{"formula": "Sr3CrO5", "sg": "I4/mcm", "xc": "r2SCAN+U", "minimum chromium–oxygen bond distance d_min [angstrom]": 1.76, "minimum strontium–oxygen bond distance d_min [angstrom]": 2.45}
{"formula": "SnSbBS₄", "sg": "P2₁", "xc": "r2SCAN+rVV10", "minimum boron–sulfur bond distance d_min [angstrom]": 1.80, "minimum antimony–sulfur bond distance d_min [angstrom]": 2.48, "minimum tin–sulfur bond distance d_min [angstrom]": 2.64}
{"formula": "CoFeS2", "sg": "Aem2", "xc": "r2SCAN+rVV10", "minimum cobalt–sulfur bond distance d_min [angstrom]": 2.25, "minimum iron–sulfur bond distance d_min [angstrom]": 2.27}
{"formula": "Ba₂Ag(BO₃)₂", "sg": "C2/m", "xc": "DFT-r2SCAN", "minimum boron–oxygen bond distance d_min [angstrom]": 1.35, "minimum silver–oxygen bond distance d_min [angstrom]": 2.15, "minimum barium–oxygen bond distance d_min [angstrom]": 2.66}
{"formula": "rock-salt terbium monosulfide", "xc": "DFT-r2SCAN", "minimum terbium–sulfur bond distance d_min [angstrom]": 2.77}
{"formula": "KNd₂CuS₄", "sg": "Cmcm", "xc": "DFT-r2SCAN", "minimum copper–sulfur bond distance d_min [angstrom]": 2.34, "minimum neodymium–sulfur bond distance d_min [angstrom]": 2.78, "minimum potassium–sulfur bond distance d_min [angstrom]": 3.19}
{"formula": "Ba₂NiTe₃O₁₂", "sg": "R3̄m", "xc": "r2SCAN+U", "minimum tellurium–oxygen bond distance d_min [angstrom]": 1.85, "minimum nickel–oxygen bond distance d_min [angstrom]": 2.04, "minimum barium–oxygen bond distance d_min [angstrom]": 2.80}
{"formula": "zirconium tin carbide MAX phase", "sg": "P6₃/mmc", "xc": "DFT-r2SCAN", "minimum zirconium–carbon bond distance d_min [angstrom]": 2.31, "minimum zirconium–tin bond distance d_min [angstrom]": 3.10}